crystal & symmetry & method & remark & result \\
\hline
monoclinic Ga$_{2}$Si$_{2}$O$_{7}$ & C2/c & HSE06 & without LO-TO splitting & highest Γ-point phonon frequency 1121 cm⁻¹ \\
tetragonal TaNbO$_{4}$ & I4$_{1}$md & HSE06 & - & mean atomic volume 11.7 Å³ per atom \\
hexagonal SrCuBi & P6$_{3}$/mmc & PBEsol & - & net magnetic moment μ 0.00 μB/atom \\
Y3Ni2Ge3 & Cmcm & r2SCAN & - & net magnetic moment μ 0.00 μB/atom \\
rhombohedral Ba$_{3}$Mn$_{2}$O$_{8}$ & R$\bar{3}$m & r2SCAN & - & phonon mean free path at 50% cumulative lattice thermal conductivity at 300 K (BTE, r2SCAN) 2.9 nm; four-phonon scattering rate of heat-carrying phonons normalized to their total rate at 300 K (Boltzmann equation, r2SCAN functional) 35.8 %; fraction of bulk lattice thermal conductivity retained at a grain size of 50 nm at 300 K (r2SCAN) 86.9 % \\
RbPt2Te3 & R-3m & r2SCAN+rVV10 & - & E$_{form}$ -0.65 eV atom⁻¹ \\
cubic FeIr$_{7}$ & Fm$\bar{3}$m & r2SCAN & - & E$_{form}$ -0.07 eV atom⁻¹ \\
tetragonal Li$_{2}$CuSn$_{2}$(001) & I4$_{1}$/amd & r2SCAN+rVV10 & - & workfunction 3.54 eV \\
orthorhombic Sr$_{5}$In$_{2}$Bi$_{6}$ & Pbam & r2SCAN & - & ρ$_{calc}$ 6.78 g/cm3; formation energy with respect to competing phases -19 meV/atom; cohesion energy 2.97 eV atom⁻¹; density of states at the Fermi energy 0.15 per eV per atom \\
IrAl5 & I4/mcm & r2SCAN & - & TDDFT absorption depth at 30.4 nm 57.7 nm; TDDFT absorption depth at 58.4 nm 37.5 nm; reflectance at a wavelength of 30.4 nm from time-dependent density functional theory 0.27 %; reflectance at a wavelength of 58.4 nm from time-dependent density functional theory 4.5 % \\
rhombohedral Ti$_{2}$AsTe$_{2}$ & R$\bar{3}$m & derived from Eliashberg theory (on r2SCAN's linear response, with PBEsol's spin-orbit correction) & - & μ₀H_c(0 K) 0 mT \\
trigonal Ti$_{3}$Ni$_{4}$Al$_{2}$ & P$\bar{3}$m1 & r2SCAN & - & E$_{form}$ -0.55 eV atom⁻¹ \\